First-principles data

Q: What does r2SCAN+rVV10 give for Ba6BiAl(BO3)6 (R-3)?
A: The mass density is 5.38 g/cm³, the decomposition energy (negative if stable) is 60 meV/atom and the cohesive energy (E_coh) is 6.29 eV/atom.

Task: estimate the r2SCAN+U result for triclinic Cs16Li16Co7O28(CO4) (P1, No. 1) (remark: the magnetic order is undecided).
Answer: total magnetic moment per atom 0.07 Bohr magnetons per atom

Task: estimate the DFT (r2SCAN) result for triclinic CsLiMg3(BF4)8 (P-1, No. 2).
Answer: formation enthalpy -3.27 eV/atom

Q: What does hybrid DFT (HSE06) give for Gd2S3-type yttria?
A: The calculated bandgap energy is 4.28 eV.
Measurements on Y2O3 (Ia-3) find a band gap of 5.6 eV (approximate).

Task: estimate the hybrid DFT (HSE06) result for Al2S3 (C2/m).
Answer: calculated smallest direct gap 2.72 eV
Experimentally, Al2S3 (P61) has a band gap of 4.1 eV.

Q: What does RPBE give for the (120) orthorhombic ordered Pd2In0.5Al0.5 surface (Pmn21, No. 31)?
A: The RPBE ΔE_ads(*O) is 0.31 eV, the CO adsorption energy (RPBE) is -1.16 eV and the DFT-RPBE adsorption energy of atomic oxygen minus that of CO is 1.47 eV.

Task: estimate the hybrid DFT (HSE06) result for orthorhombic bismuth pyrotitanate (Bi2Ti2O7) (P212121, No. 19).
Answer: calculated bandgap energy 3.72 eV
As measured, Bi2Ti2O7 (Fd-3m) has a band gap of 3.0 eV.

Q: What does r2SCAN+rVV10 give for the (0001) trigonal Li2CdTe2 surface (P3m1, No. 156) (remark: may be polar)?
A: The E_surf is 0.46 J m-2.